First-principles data

We ran DFT (r2SCAN) on double perovskite barium nickel tungstate (start: r²SCAN) and found that its band gap of the r2SCAN starting point for G0W0 is 3.02 eV.

When ilmenite-type NiMnO3 (R-3) (start: r²SCAN) is calculated with DFT (r2SCAN), the band gap of the r2SCAN starting point for G0W0 is 1.73 eV.